Computed values

N2H4 adsorbate on a bare germanium (100) substrate, p(2×2) buckled-dimer surface, coverage 0.78 per nm², intact; r²SCAN+rVV10; length of the shortest adsorbate-to-surface N-Ge bond: 2.09 angstrom; largest change in N–N bond distance upon adsorption: 0.019 angstrom; largest-magnitude change in N-H bond length on adsorption (signed): 0.009 angstrom
amorphous Al2O3 film surface with an areal OH density of 7.2/nm², reaction [C6H5N]H* + Mo(NMe2)4 → [C6H5N]Mo(NMe2)3* + HNMe2 (Mo(NMe2)4 = tetrakis(dimethylamido)molybdenum) at a full inhibitor layer of aniline (bound by aniline + OH* → C6H6N* + H2O; 4.5 per nm²), less one molecule per cell,, 1.11 nm² cell, gas at 10 Pa; transition-state theory on rev-vdW-DF2//r²SCAN+rVV10 (remark: not checked against measurements; an unconfirmed saddle; its electronic state is in doubt; one patch of a glass that a learned potential made; the separated products may be too high; the slab has a lower form; with estimated vibrations); log10 of the net rate per site in s⁻¹ at 150 °C, ignoring competing reactions: -29.1; log10 of the net rate per site in s⁻¹ at 250 °C, ignoring competing reactions: -24.5; log10 of the net rate per site in s⁻¹ at 350 °C, ignoring competing reactions: -21.4
N2* → 2 N* on Si-precovered Mo(110) (16.9 Si/nm²), 1.12 nm² cell; r²SCAN+rVV10//rev-vdW-DF2 (remark: the same calculation in rev-vdW-DF2 missed its lab check on clean surfaces' barriers; the barrier may be too high, as the path starts above the reactants' lowest state; a lower path, on which other bonds change too, may exist); reaction barrier measured from the adsorbed reactant: 1.43 eV; reverse barrier height, E_b,rev, from products at infinite separation on the surface: 3.19 eV; transition-state energy referenced to the vapor-phase reactant: 1.30 eV
AlMe3 adsorbed on AlN(10-10), with one F on each top Al and one H on each top N, coverage 1.08 per nm², intact; RPBE-D3//r²SCAN+rVV10 (remark: not checked against measurements); energy of adsorption from one-half of an isolated hexamethyldialuminum molecule: -0.32 eV
BaH2 → BaH + H (gas phase); B2GP-PLYP-D3(BJ)//ωB97X-D3(BJ) (remark: not checked against measurements); bond dissociation energy (BDE) at 0 K: 2.27 eV
zinc-blende AlAs [F-43m], Br on As's site; r²SCAN with HSE06 band edges (remark: such peaks were too low in GaN); PL band maximum ħω_max for radiative capture of a VBM hole in charge state +1: 1.09 eV
gas-phase reaction PH2(OtBu) → PH2(OH) + Me2C=CH2; ωB97M(2)//PBE0-D3(BJ) (remark: not checked against measurements); reaction enthalpy at 298 K: 70.5 kJ/mol
clean a-InGaZnO4 slab, surface Zn atom (bonded to 3 O, and to Cl of the adsorbate; 1.7 Å below the adsorbate-free surface's top heavy atom) beside reacted BCl3 (split into BCl2 (on O and Zn) and Cl (on Ga)), coverage 0.86 per nm²; PBEsol ΔSCF on r²SCAN+rVV10 geometries (remark: its lab check passed, but had no case like this; one small patch, and a learned potential made the glass; its calibration, in a metal, may not carry over; other products may be lower); binding energy E_b of the zinc 2p3/2 level with respect to the vacuum level of the surface without adsorbates (calibrated to one measured line): 1027.51 eV
clean NiAl(110) surface, surface Ni atom (bonded to 6 Al and 4 Ni, and to Br of the adsorbate; 0.2 Å below the adsorbate-free surface's top heavy atom; one of 2 alike) beside reacted SiBr4 (split into Br3Si (on Al and Ni) and Br (on Al and Ni)), coverage 1.08 per nm²; RPBE ΔSCF on r²SCAN+rVV10 geometries (remark: its lab check passed, but had no case like this; other products may be lower); Ni 2p3/2 core-level binding energy relative to E_F (calibrated against one experimental peak): 852.52 eV; Ni 2p3/2 chemical shift referenced to the substrate's own Ni 2p3/2 line: -0.35 eV
clean Si(001)-(2×1), neutral Ge atom on Si's site, 2.36 nm² cell; RPBE//r²SCAN+rVV10 (remark: r2SCAN+rVV10 missed its lab check); sixth-layer segregation energy, referenced to the ninth layer, negative if favourable: 0.00 eV
T-phase (P42/nmc) ZrO2 (101) film with 5 layers of metal ions and vacuum on both sides, indexed on a 3.6 × 3.6 × 5.2 Å cell, with 2 × (O replaced by 2 F) on each face per 45 Å² cell; r²SCAN+rVV10 (remark: not checked against measurements; the k-mesh can miss a band edge); ionisation energy I (mean of top and bottom faces): 9.15 eV; electron affinity averaged over both surfaces: 4.36 eV; calculated E_g (counting any surface states): 4.8 eV
Au [No. 225], freestanding 0.44-nm-thick (110)-oriented thin film, 3 atomic layers, 300 K, current along [1-10]; r²SCAN (remark: not checked against measurements); ballistic conductance per unit width at E − E_F = -0.2 eV: 5.48 G₀/nm; ballistic conductance per unit width at E − E_F = -0.1 eV: 5.58 G₀/nm; ballistic conductance per unit width at E − E_F = +0.1 eV: 5.76 G₀/nm; ballistic conductance per unit width at E − E_F = +0.2 eV: 5.85 G₀/nm
MoN [No. 62], Ru hopping between interstitial positions, axes b < c < a; r²SCAN (remark: not checked against measurements; the perfect host can distort, which makes this less sure); migration barrier E_m (∥ [010]): 2.53 eV; migration energy in the (001) plane: 2.67 eV; migration barrier in all three dimensions: 2.75 eV; E_sol of Ru at the highest saddle point (μ_Ru = E_bulk): 9.88 eV
benzotriazole adsorbed on Ru(0001), with a quarter layer of O in hcp hollows (2×2), coverage 0.99 per nm², intact; r²SCAN+rVV10; length of the shortest adsorbate-to-surface N-Ru bond: 2.05 angstrom; largest change in N–N bond distance upon adsorption: 0.066 angstrom; largest-magnitude change in C-N bond length on adsorption (signed): -0.018 angstrom
gas-phase dissociation Mo(allyl)(CO)⁺ → Mo(allyl) + CO⁺; ωB97M-V//ωB97X-D3(BJ) (remark: not checked against measurements; a ground state's spin is unsure); dissociation energy at 0 K: 9.38 eV
an extra Li atom in amorphous La2Si2O7, Fermi level at mid-gap; r²SCAN (remark: not checked against measurements; a learned potential made the glass); q of the most stable charge state: 1 e